Simulation summary

[HSE06 hybrid DFT] Au4 Ba1 La1 (P6/mmm, #191): D(E) averaged from about 0.2 eV below to about 0.2 eV above EF = 0.516 states/eV per atom